Calculated properties

## cubic BAs (space group F-43m), Er on B's site
DD-RSH-CAM results
remark: not converged with the cell's size
zero-phonon transition energy for electron capture by the q = +1 defect: 1.15 eV
E_rel (e⁻ capture at q = +1): 0.27 eV
average phonon energy ⟨ħω⟩ for electron trapping at a defect of charge +1: 27 meV
classical barrier height Eb for radiationless electron capture at defect charge +1: 0.72 eV
peak photon energy emitted if electron capture by the +1 charge state is radiative: 0.88 eV
luminescence band width at 300 K for capture of an electron by the defect with charge +1: 0.29 eV